At the r²SCAN level, AlGeVO₆ [C2] shows a calculated least direct gap of 3.70 eV.

At the GGA-PBEsol level, Zr₆RuPb₂ [P6̄2m] shows a logarithmic mean energy of the phonons that couple of 11.7 meV, a London penetration depth without defects of 76 nm, a coherence length without defects of 32 nm, a spread of the superconducting gap over the Fermi surface of 38 % and a product of λ and the phonons' mean square energy of 176 meV².

At the r2SCAN+rVV10 level, In₁₁Ta₄F₂₄ [P1̄] (wavelength: 633, thickness: 10) shows a contrast of the reflectance between polarisations at 633 nm of 31 points.

According to HSE, ScTaO4 [Pnc2] has a calculated band gap of 5.3 eV.

According to r2SCAN+rVV10, La₃Ir₂C₂Sb [Pmmm] has a highest plasma frequency of any direction of 7.00 eV and a difference between the highest and the lowest plasma frequency of 5.11 eV.

According to r2SCAN, from the optical spectrum, Li₆NiZn₂Si₃ [Imm2] has a plasma energy of the free electrons of 5.06 eV.

At the r2SCAN+rVV10 level, Ba2ZnH2 [I4/mmm] shows a density of 4.30 g/cm³, an energy above competing phases of 88 meV/atom, a cohesive energy of 2.54 eV/atom and a states at Fermi level of 0.43 per eV per atom.

According to GGA-PBE, MgPt2Al2 [P-3m1] has a volume of 17 Å³ per atom.